{"formula": "CoAsTe", "sg": "P2₁3, cubic", "case": "carriers: holes, per-atom: 0.05", "xc": "DFT (r2SCAN)", "superconducting temperature with 0.05 holes per atom in r2SCAN [K]": 5.3, "superconducting temperature by anisotropic theory with 0.05 holes per atom in r2SCAN [K]": 5.0, "electron-phonon coupling λ with 0.05 holes per atom in r2SCAN": 0.65, "logarithmic mean energy of the phonons that couple with 0.05 holes per atom in r2SCAN [meV]": 17.2}
{"formula": "germanium diarsenide", "sg": "P-42₁m, tetragonal", "case": "carriers: holes, per-atom: 0.05", "xc": "DFT (r2SCAN)", "superconducting temperature with 0.05 holes per atom in r2SCAN [K]": 0.0, "superconducting temperature by anisotropic theory with 0.05 holes per atom in r2SCAN [K]": 0.0, "electron-phonon coupling λ with 0.05 holes per atom in r2SCAN": 0.23, "logarithmic mean energy of the phonons that couple with 0.05 holes per atom in r2SCAN [meV]": 10.9}
{"formula": "zinc diarsenide", "sg": "Pna2₁, orthorhombic", "case": "carriers: holes, per-atom: 0.05", "xc": "DFT (r2SCAN)", "superconducting temperature with 0.05 holes per atom in r2SCAN [K]": 6.7, "superconducting temperature by anisotropic theory with 0.05 holes per atom in r2SCAN [K]": 7.4, "electron-phonon coupling λ with 0.05 holes per atom in r2SCAN": 0.78, "logarithmic mean energy of the phonons that couple with 0.05 holes per atom in r2SCAN [meV]": 13.7}
{"formula": "HgTl₂Se₂", "sg": "Cmc2₁, orthorhombic", "case": "carriers: holes, per-atom: 0.05", "xc": "DFT (r2SCAN)", "superconducting temperature with 0.05 holes per atom in r2SCAN [K]": 3.4, "superconducting temperature by anisotropic theory with 0.05 holes per atom in r2SCAN [K]": 3.6, "electron-phonon coupling λ with 0.05 holes per atom in r2SCAN": 1.05, "logarithmic mean energy of the phonons that couple with 0.05 holes per atom in r2SCAN [meV]": 3.7}
{"formula": "Tl2Hg3S4", "sg": "C2/c", "case": "carriers: holes, per-atom: 0.05", "xc": "DFT (r2SCAN)", "superconducting temperature with 0.05 holes per atom in r2SCAN [K]": 4.8, "superconducting temperature by anisotropic theory with 0.05 holes per atom in r2SCAN [K]": 4.9, "electron-phonon coupling λ with 0.05 holes per atom in r2SCAN": 1.20, "logarithmic mean energy of the phonons that couple with 0.05 holes per atom in r2SCAN [meV]": 4.6}
{"formula": "MgCN2", "sg": "R-3m", "case": "carriers: holes, per-atom: 0.05", "xc": "DFT (r2SCAN)", "superconducting temperature with 0.05 holes per atom in r2SCAN [K]": 0.0, "superconducting temperature by anisotropic theory with 0.05 holes per atom in r2SCAN [K]": 0.0, "electron-phonon coupling λ with 0.05 holes per atom in r2SCAN": 0.21, "logarithmic mean energy of the phonons that couple with 0.05 holes per atom in r2SCAN [meV]": 29.9}
{"formula": "RhSbAs", "sg": "P2₁/c, monoclinic", "case": "carriers: holes, per-atom: 0.05", "xc": "DFT (r2SCAN)", "superconducting temperature with 0.05 holes per atom in r2SCAN [K]": 0.7, "superconducting temperature by anisotropic theory with 0.05 holes per atom in r2SCAN [K]": 0.8, "electron-phonon coupling λ with 0.05 holes per atom in r2SCAN": 0.41, "logarithmic mean energy of the phonons that couple with 0.05 holes per atom in r2SCAN [meV]": 15.6}
{"formula": "Mg₆Ca₃Si₅", "sg": "P6₃/m, hexagonal", "case": "carriers: holes, per-atom: 0.05", "xc": "DFT (r2SCAN)", "superconducting temperature with 0.05 holes per atom in r2SCAN [K]": 1.1, "superconducting temperature by anisotropic theory with 0.05 holes per atom in r2SCAN [K]": 1.4, "electron-phonon coupling λ with 0.05 holes per atom in r2SCAN": 0.43, "logarithmic mean energy of the phonons that couple with 0.05 holes per atom in r2SCAN [meV]": 17.5}
{"formula": "ScAgSe₂", "sg": "Fd-3m, cubic", "case": "carriers: holes, per-atom: 0.05", "xc": "DFT (r2SCAN)", "superconducting temperature with 0.05 holes per atom in r2SCAN [K]": 1.9, "superconducting temperature by anisotropic theory with 0.05 holes per atom in r2SCAN [K]": 1.9, "electron-phonon coupling λ with 0.05 holes per atom in r2SCAN": 0.68, "logarithmic mean energy of the phonons that couple with 0.05 holes per atom in r2SCAN [meV]": 6.0}
{"formula": "Ga₂HgTe₂", "sg": "P-6m2, hexagonal", "case": "carriers: holes, per-atom: 0.05", "xc": "DFT (r2SCAN)", "superconducting temperature with 0.05 holes per atom in r2SCAN [K]": 0.0, "superconducting temperature by anisotropic theory with 0.05 holes per atom in r2SCAN [K]": 0.0, "electron-phonon coupling λ with 0.05 holes per atom in r2SCAN": 0.16, "logarithmic mean energy of the phonons that couple with 0.05 holes per atom in r2SCAN [meV]": 7.1}
{"formula": "AlSb₃", "sg": "P3m1, trigonal", "case": "carriers: holes, per-atom: 0.05", "xc": "DFT (r2SCAN)", "superconducting temperature with 0.05 holes per atom in r2SCAN [K]": 0.0, "superconducting temperature by anisotropic theory with 0.05 holes per atom in r2SCAN [K]": 0.0, "electron-phonon coupling λ with 0.05 holes per atom in r2SCAN": 0.16, "logarithmic mean energy of the phonons that couple with 0.05 holes per atom in r2SCAN [meV]": 10.1}
{"formula": "BN", "sg": "F-43m", "case": "carriers: holes, per-atom: 0.05", "xc": "DFT (r2SCAN)", "superconducting temperature with 0.05 holes per atom in r2SCAN [K]": 5.7, "superconducting temperature by anisotropic theory with 0.05 holes per atom in r2SCAN [K]": 5.7, "electron-phonon coupling λ with 0.05 holes per atom in r2SCAN": 0.42, "logarithmic mean energy of the phonons that couple with 0.05 holes per atom in r2SCAN [meV]": 98.6}
{"formula": "Sr4In2S5", "sg": "R-3m", "case": "carriers: holes, per-atom: 0.05", "xc": "DFT (r2SCAN)", "superconducting temperature with 0.05 holes per atom in r2SCAN [K]": 0.3, "superconducting temperature by anisotropic theory with 0.05 holes per atom in r2SCAN [K]": 0.3, "electron-phonon coupling λ with 0.05 holes per atom in r2SCAN": 0.37, "logarithmic mean energy of the phonons that couple with 0.05 holes per atom in r2SCAN [meV]": 12.8}
{"formula": "ordered MoTe₁.₅Se₀.₅", "sg": "Pm, monoclinic", "case": "carriers: holes, per-atom: 0.05", "xc": "DFT (r2SCAN)", "superconducting temperature with 0.05 holes per atom in r2SCAN [K]": 3.4, "superconducting temperature by anisotropic theory with 0.05 holes per atom in r2SCAN [K]": 4.3, "electron-phonon coupling λ with 0.05 holes per atom in r2SCAN": 0.69, "logarithmic mean energy of the phonons that couple with 0.05 holes per atom in r2SCAN [meV]": 10.2}